{"compound": "initially bare Rh(111), after adsorbing 1.3 F per nm²", "system": "removal of one surface atom as Rh(g), 0.75 nm² cell", "method": "RPBE//r2SCAN+rVV10", "remark": "not checked against measurements; an upper bound; its electronic state is in doubt; r2SCAN+rVV10's magnetism here may be an artefact", "energy of removal at the most favourable site found, using surface ligands where any are needed [eV]": 5.71}
{"compound": "Fe_i in a-SiCN:H ([H] = 39 at.%)", "system": "charge +1, Fermi level at mid-gap, mean over cells' lowest sites", "method": "HSE06 on r2SCAN geometries", "remark": "not checked against measurements; the glass is a bond-switching model; the glass settled further in some cells", "solution energy relative to an isolated Fe atom [eV]": -1.30}